Computed values

AgAlY (#189), (10-10) facet, 18.6 Å thick film
functional: r2SCAN
density of states within about 0.2 eV of the Fermi level: 0.653 states/eV per atom

Fe3Ni5 (#65)
functional: PET-OMat-S (machine-learned potential)
volume: 11.1 Å³/atom

HfMoN3Zr (#186), W-for-Mo substitution (W_Mo), substitution level 1/8
functional: r²SCAN+SOC
density of states within about 0.4 eV of the Fermi level: 0.446 states/eV per atom

L12 InPt3, Cd-for-Pt substitution (Cd_Pt), substitution level 1/24
functional: LDA
remark: doubtful: it includes the strain energy of another functional's geometry
substitution energy: -0.21 eV

GeSiSn2 (#8), neutral vacancy on the Ge sublattice (V_Ge) (next to 4 Sn), 24-site supercell
functional: optB88-vdW
density of states within about 0.4 eV of the Fermi level: 0.212 states/eV per atom

BaRhB (P4/nmm)
functional: PET-OMat-S (machine-learned potential)
volume: 25.3 Å³/atom

IrNi5 (#12), (1 1 0) facet, 12.8 Å thick film
functional: HSE06
remark: doubtful: it includes the strain energy of another functional's geometry
surface energy: 1.64 J/m2

Ba2MnO4 (#139)
functional: r2SCAN
remark: not the ground state
density of states within about 0.2 eV of the Fermi level: 0.141 states/eV per atom
spin polarisation near the Fermi level: 67.17 %
largest spin moment on one atom: 2.627 μB

Ge2Ni3Si2 (#8)
functional: PET-OMat-S (machine-learned potential)
volume: 13.9 Å³/atom

MgC2 (P42/mnm)
functional: r2SCAN
volume: 12.7 Å³/atom

RhSn4 (#142)
functional: WC
computed band gap: 0.00 eV

BeCdSn4Te8Zn2 (#2)
functional: PBEsol
volume: 26.6 Å³/atom

BaMg2Si2 (#139), (1 0 0) facet, 11.5 Å thick film
functional: HSE06
remark: doubtful: it includes the strain energy of another functional's geometry
surface energy: 0.96 J/m2

Sn2TmZn (#129)
functional: vdW-DF2
density of states within about 0.2 eV of the Fermi level: 1.670 states/eV per atom
spin polarisation near the Fermi level: -71.76 %
largest spin moment on one atom: 1.282 μB

Y4RuPt3 (P4/mmm), (110) surface, 4.8 Å film
functional: HSE06
work function: 2.93 eV

LaPd4Sr3 (#123), Au-for-Pd substitution (Au_Pd) (8-fold site), substitution level 1/16
functional: r2SCAN
density of states within about 0.4 eV of the Fermi level: 0.380 states/eV per atom